DFT results

When an ultrathin sheet of iron(II) sulfide (FeS) (space group P4/nmm) (2 monolayers) is calculated with rev-vdW-DF2 (remark: doubtful), the energy of cleavage is 0.41 J m⁻².
We ran SevenNet-0 (machine-learned potential) on a neutral Ge vacancy (site 2 of 3) in Ge3Si5 (space group Cm) (32-atom cell, Ge-rich) and found that its E_f is 2.25 eV.
When a S atom occupying a Cl lattice site (SCl) in a sheet of yttrium monochloride (YCl) (12.5% S substitution) is calculated with r²SCAN (remark: doubtful), the vacuum work function is 4.05 eV.
We ran LDA on a neutral H interstitial in LiF (space group I4/mmm) (under +0.5% of biaxial strain in the (001) plane, 32-atom cell) (remark: doubtful) and found that its calculated widest band gap in the vicinity of the Fermi level is 3.593 eV. Experimentally, undoped LiF (Fm-3m) has a band gap of 13.6 eV (direct, at zone centre).
When the (010) surface of PtNiGe2 (space group P21/c) (8.9 Å film) is calculated with PBE, the density of states within about 0.2 eV of the Fermi energy is 0.411 states/eV per atom.
When Hg3ZnCd2Mg2Te8 (space group Cm) is calculated with r²SCAN, the formation energy is -0.54 eV per atom.
When Sn2CuAu (space group P-6m2) is calculated with r²SCAN (remark: doubtful), the density of states within about 0.4 eV of the Fermi energy is 0.299 states/eV per atom.
When ZrSrO2 (space group R3m) is calculated with LDA, the formation energy is -2.79 eV per atom.